DFT results

Within rev-vdW-DF2, the band of the symmetric Si-Cl stretch of Cl bonded to Si (one mode per cell) at the reacting site after the step SiCl2(g) → SiCl2* (at neighbouring atoms of two dimers in one row (bare Ge and bare Ge)) on clean Si(001)-2×1 (2.4 nm² cell) (remark: the product may have lower forms) is found to have a mean bond length ⟨r⟩ of the stretching bonds of 2.088 Å.
the gas-phase reaction MoCl5(AsH3) → MoCl5 + AsH3 was studied in a collision-limit estimate on r2SCAN-D4//PBE0-D3(BJ) (remark: not checked against measurements; at the collision or kT/h limit), where its upper bound on log10(k∞/s⁻¹) at 200 °C equals 13.0.